Simulation summary

According to G0W0@r²SCAN, Tl2LaP2S7 (C2/m) has a calculated E_g^G₀W₀ of 3.74 eV.

According to r²SCAN+rVV10, orthorhombic CsLi2Sb (Pmmn, orthorhombic) has a ρ of 3.56 g/cc, a signed distance to the hull of all other phases (positive above) of -25 meV/atom and a cohesive energy of the solid of 2.41 eV atom⁻¹.